Calculations on SrCaZnBiAs (space group Pnma, no. 62) with HSE06 yield a cell volume per atom of 28 Å³/atom.